DFT results

According to DFT (r2SCAN), TaVMo2B4 [No. 38] has an elastic constant C44 of 232 GPa, an elastic constant C55 of 206 GPa and an elastic constant C66 of 260 GPa.

At the DFT (r2SCAN) level, Fe5CoPt2 [No. 139] shows a density of states at the Fermi level of 0.59 per eV per atom.

According to DFT (r2SCAN), Sc4MgRh5 [No. 123] has an unscreened Drude plasma energy of 4.43 eV, a minimum unscreened plasma energy over polarizations of 4.29 eV, a lowest bulk plasmon energy of 10.81 eV, a Q_LSP (−ε′/ε″) at 633 nm of 0.59, a solar-weighted absorptance of an optically thick sample of 40 % and a luminous transmittance T_lum for a 10 nm thin film of 41 %.

According to DFT (r2SCAN), Sc2FeIr5B2 [P4/mbm] has a perceptual lightness L* of 78, an a* coordinate in CIELAB color space of -1, a b* of 2 and a metric chroma C*_ab of 2.

According to DFT (r2SCAN), SrZn4Si3 [No. 123] has a C_abs/V of a small sphere in water (400–700 nm) of 9.2 μm²/μm³ and a C_abs/V of a small sphere in water (700–1350 nm) of 4.7 μm²/μm³.

According to r2SCAN+SOC, CaUMo4O16 [No. 13] has a VB spin splitting of 0.00 meV, a coefficient α of the SOC-induced valence-band spin splitting of 0.00 eV Å, a spin-orbit-induced spin splitting in the conduction band of 0.00 meV and a conduction-band spin-splitting coefficient α of 0.00 eV Å.

According to DFT (r2SCAN), La4Au2In5 [No. 10] has a C_abs/V of a small sphere in water (400–700 nm) of 20 μm²/μm³ and a C_abs/V of a small sphere in water (700–1350 nm) of 5.4 μm²/μm³.

According to DFT (r2SCAN), Mg2TaNbN4 [No. 10] has a bulk modulus B of 230 GPa.

At the DFT (r2SCAN) level, CaSc2Ni3 [No. 123] shows a R(450 nm) of 40 %, a R(550 nm) of 42 %, a R(633 nm) of 49 % and a R(650 nm) of 52 %.

At the r2SCAN+U level, CrRuO4 [No. 65] shows a (ρλ)_max (worst transport axis) of 25.1 ×10⁻¹⁶ Ω m² and a spin polarization of the current of 67 %.

At the r2SCAN+U level, CaMn3Ga4O12 [No. 204] shows a distance between the nearest manganese and oxygen atoms of 1.91 Å, a distance between the nearest gallium and oxygen atoms of 1.97 Å and a distance between the nearest calcium and oxygen atoms of 2.64 Å.

At the r2SCAN+rVV10 level, KIF [No. 139] shows a formation energy of -1.91 eV per atom.

At the DFT (r2SCAN) level, Ba3YSb2O9 [P-3m1] shows a volume of 15.1 A^3/atom.

At the DFT (r2SCAN) level, CaB2C [No. 135] shows a Ca 3d PDOS at E_F (states/eV/Ca atom) of 0.22, a B 2p PDOS at E_F (states/eV/B atom) of 0.25 and a C 2p PDOS at E_F (states/eV/C atom) of 0.22.

At the r2SCAN+rVV10 level, Cs3SrMg2Cl9 [No. 164] shows a formation energy of -2.46 eV per atom.

According to r2SCAN+SOC, BaZr2O5 [No. 12] has a VB spin splitting of 0.00 meV, a coefficient α of the SOC-induced valence-band spin splitting of 0.00 eV Å, a spin-orbit-induced spin splitting in the conduction band of 0.00 meV and a conduction-band spin-splitting coefficient α of 0.00 eV Å.